## MnCO3 (P2/c), (010) surface, 14.3 Å film
HSE06 results
remark: not the ground state
largest atomic spin magnetic moment: 4.489 μB

## Co3AuN (Pm-3m)
HSE06 results
remark: doubtful: the cells may be in different spin or electronic states, so their differences needn't come from the stated change
largest atomic spin magnetic moment: 1.849 μB